DFT results

## a free-standing (010) film of 6 cation layers cut from monoclinic (P21/c) Hf0.5Zr0.5O2, Hf and Zr in alternate planes, with 1 H2O taken up on each face per 27 Å² cell
r²SCAN+rVV10 results
remark: not checked against measurements; sensitive to the arrangement of H
mean bond length of O bound to 2 cations (at the face with the higher vacuum level): 2.01 Å
mean Bader charge of O bound to 2 cations (at the face with the higher vacuum level): -1.26 e
mean bond length of O bound to 3 cations (at the face with the higher vacuum level): 2.15 Å
mean Bader charge of O bound to 3 cations (at the face with the higher vacuum level): -1.33 e
mean bond length of OH bound to 2 cations (at the face with the higher vacuum level): 2.15 Å
mean Bader charge of OH bound to 2 cations (at the face with the higher vacuum level): -0.68 e

## Pca2_1 HfO₂ (010) slab in vacuum (6 cation layers), polar axis along [001], (2×1) surface cell, no adsorbates
r²SCAN+rVV10 results
remark: not checked against measurements
mean bond length of O bound to 2 cations (at the face with the lower vacuum level): 1.96 Å
mean Bader charge of O bound to 2 cations (at the face with the lower vacuum level): -1.22 e
mean bond length of O bound to 3 cations (at the face with the lower vacuum level): 2.12 Å
mean Bader charge of O bound to 3 cations (at the face with the lower vacuum level): -1.34 e
mean bond length of O bound to 4 cations (at the face with the lower vacuum level): 2.21 Å
mean Bader charge of O bound to 4 cations (at the face with the lower vacuum level): -1.37 e